compound & space group & system & theory & result \\
\hline
CsTiO$_{6}$I & P312 & -2% equibiaxial strain in (0001) & MACE-MPA-0+D3(BJ) (machine-learned potential) & V/N 17.3 A^3/atom \\
Hf$_{2}$RuRh & Fm$\bar{3}$m & - & WC+SOC & density of states N(E) averaged over approximately E$_{F}$ ± 0.2 eV 0.802 states/eV per atom; mean carrier speed at the Fermi energy 3.851 10⁵ m/s \\
boron nitride (BN) & F$\bar{4}$3m & +1.5% shear deformation between [110] and [001] & LAK & E(ε) − E(0) 1.936 meV per atom; shear stress 7.026 GPa \\
Hf$_{3}$TiP$_{4}$ & P3m1 & at a pressure of 2.5 GPa & MACE-MPA-0 (machine-learned potential) & minimum optical phonon frequency ω$_{min}$ at the Γ point (imaginary modes negative) 78.67 cm^-1 \\